Computed values

At the DFT (r2SCAN) level, the (110) surface of MgTiAuAg [F-43m] (4.6 Å film) shows a density of states N(E) averaged over approximately EF ± 0.2 eV of 0.896 states/eV per atom.
At the EV93 level, the (100) surface of Sc2FeAl4Ge2 [I4/mmm] (6.0 Å film) shows a density of states N(E) averaged over approximately EF ± 0.2 eV of 0.628 states/eV per atom.
According to DFT (r2SCAN), P1 Sc1 Se1 Zr1 [R3m, no. 160] has a density of states N(E) averaged over approximately EF ± 0.2 eV of 0.288 states/eV per atom and an average Fermi velocity of 3.277 10⁵ m/s.
At the DFT (PBEsol) level, the (010) surface of In2 Pd2 Rh1 Sn1 Y3 [Amm2, no. 38] (d_slab = 13.2 Å) shows a density of states N(E) averaged over approximately EF ± 0.2 eV of 0.700 states/eV per atom.
According to hybrid DFT (HSE06), the (101) surface of SrCuAsF [P4/nmm] (11.0 Å film) has a density of states N(E) averaged over approximately EF ± 0.2 eV of 0.250 states/eV per atom.
According to BEEF-vdW, the (100) surface of Cu2 Ga1 Pt5 [Pbam, no. 55] (d_slab = 13.4 Å) has a density of states N(E) averaged over approximately EF ± 0.2 eV of 0.656 states/eV per atom.
At the vdW-DF3-opt1 level, Y5CuTe4 [I4/m] shows a density of states N(E) averaged over approximately EF ± 0.2 eV of 0.475 states/eV per atom.
According to DFT (PBEsol), the (010) surface of As6 Sc5 Ti1 [C2/m, no. 12] (d_slab = 11.4 Å) has a density of states N(E) averaged over approximately EF ± 0.2 eV of 0.325 states/eV per atom.
According to hybrid DFT (HSE06), the (11-20) surface of C3 Nb3 Zr1 [R3m, no. 160] (d_slab = 4.7 Å) has a density of states N(E) averaged over approximately EF ± 0.2 eV of 0.518 states/eV per atom.
According to hybrid DFT (HSE06), the (001) surface of Nb4InTe4Se4 [F-43m] (16.5 Å film) has a density of states N(E) averaged over approximately EF ± 0.2 eV of 0.317 states/eV per atom.
According to DFT-LDA, the (110) surface of Pu1 Ru1 [Pm-3m, no. 221] (d_slab = 7.0 Å) (remark: doubtful) has a density of states N(E) averaged over approximately EF ± 0.2 eV of 3.129 states/eV per atom, a degree of spin polarisation around EF of 72.81 % and a maximum local spin moment of 4.803 μ_B.
At the BEEF-vdW level, the (010) surface of Ga1 Ni2 P1 [P2_1/c, no. 14] (d_slab = 8.4 Å) shows a density of states N(E) averaged over approximately EF ± 0.2 eV of 0.578 states/eV per atom.
At the hybrid DFT (HSE06) level, the (100) surface of SrRhCoSi2 [I-4m2] (8.0 Å film) shows a density of states N(E) averaged over approximately EF ± 0.2 eV of 0.308 states/eV per atom.
According to DFT (PBEsol), a thin film exposing the (110) face of Ag1 In1 La1 Sr1 (~8 Å thick) has a density of states N(E) averaged over approximately EF ± 0.2 eV of 0.842 states/eV per atom.
According to optPBE-vdW, Pt5 Sn1 [C2/m, no. 12] has a density of states N(E) averaged over approximately EF ± 0.2 eV of 0.817 states/eV per atom.
According to WC, Nb1 Pd1 [C2/m, no. 12] has a density of states N(E) averaged over approximately EF ± 0.2 eV of 0.796 states/eV per atom and an average Fermi velocity of 3.988 10⁵ m/s.